Computed values

crystal & symmetry & theory & result \\
\hline
K6WP4 & P63mc & r²SCAN+rVV10 & nearest neighbours (W–P) 2.30 Å; nearest neighbours (K–P) 3.22 Å \\
cubic Rb2LiCuCl6 & Fm-3m & r2SCAN meta-GGA & nearest neighbours (Cu–Cl) 2.36 Å; nearest neighbours (Li–Cl) 2.57 Å; nearest neighbours (Rb–Cl) 3.49 Å \\